Computed values

Crystal & Symmetry & System & Theory & Remark & Result \\
\hline
Pd3Si2 & R-3m & -2.4% biaxial strain in the (0001) plane & DFT-HSE06 & - & calculated energy band gap 0.0 eV \\
TiNbAs & P4/nmm & on the lattice of ScNbAs & DFT-HSE06 & - & calculated energy band gap 0.0 eV \\
W₂Al & I4/mcm & - & DFT-r2SCAN & - & a-axis lattice constant 6.065 Å; lattice constant c 4.981 Å; mass density 14.31 g/cm³; mean nearest-neighbour distance 2.569 Å; average distance d_avg from Al to the 10 nearest atoms 2.585 Å \\
Sr₂Ag₂Al & Immm & - & HSE12s & without LO-TO splitting & top zone-centre optical mode 212 1/cm \\
SnGe₂SiTe₈ & P4̄ & - & DFT-r2SCAN & doubtful: it relaxed to a cell whose proportions differ from the given one's by over 8% & harmonic mean of the directional hole effective masses 0.421 m_e; G_H 8.72 GPa; Young's modulus (Voigt–Reuss–Hill average) 21.72 GPa; second-order elastic constant C11 26.94 GPa; second-order elastic constant C12 -0.25 GPa \\
TaNb & Fd-3m & - & DFT-HSE06 & - & enthalpy of formation 0.0 eV atom⁻¹ \\
Au₃Zn₂Al & Cmmm & pressure: 5 GPa & DFT-r2SCAN & - & DOS within ~0.2 eV of E_F 0.199 states/eV per atom \\
MgY₂SiO₆ & I4/m & constrained to the MgLa₂SiO₆ lattice & DSH & - & calculated direct gap E_g,dir 6.509 eV \\
HgZn₂SeTe₂ & P3m1 & - & DFT-PBEsol & without LO-TO splitting & top zone-centre optical mode 212 1/cm \\
HfNi₂Si₂ & I4/mmm & pressure: 15 GPa & HSEsol & - & calculated energy band gap 0.0 eV \\
Rb5AuI4 & I4/mmm & - & r²SCAN+D3(BJ) & without LO-TO splitting & top zone-centre optical mode 96 1/cm \\
Ti2Pt2GeSi & R3m & - & AM05 & - & harmonic mean of the directional hole effective masses 0.702 m_e \\